First-principles data

Calculations on CdIn<sub>4</sub>I<sub>6</sub> [No. 128] with r2SCAN+rVV10 yield an energy spacing of the two uppermost valence bands of 0.11 eV. With r2SCAN+rVV10, we obtain for Cs2TeBr2F4 [I4/mmm] an energy spacing of the two uppermost valence bands of 1.28 eV. With r2SCAN+rVV10, we obtain for K<sub>2</sub>ZnBr<sub>3</sub>Cl [No. 11] an energy spacing of the two uppermost valence bands of 0.00 eV. With r²SCAN, we obtain for BaCd<sub>2</sub>(AsO<sub>4</sub>)<sub>2</sub> [No. 148] an energy spacing of the two uppermost valence bands of 0.00 eV. With r²SCAN, we obtain for SmScGe<sub>2</sub>O<sub>7</sub> [No. 5] an energy spacing of the two uppermost valence bands of 0.14 eV. With r²SCAN, we obtain for Ag<sub>3</sub>RhF<sub>6</sub> [No. 14] an energy spacing of the two uppermost valence bands of 0.00 eV. With r2SCAN+rVV10, we obtain for C<sub>18</sub>H<sub>28</sub>F<sub>6</sub>O<sub>6</sub>Zn [No. 2] an energy spacing of the two uppermost valence bands of 0.22 eV. With r²SCAN, we obtain for CsNa<sub>2</sub>Cl<sub>3</sub>·2H<sub>2</sub>O [No. 15] an energy spacing of the two uppermost valence bands of 0.10 eV.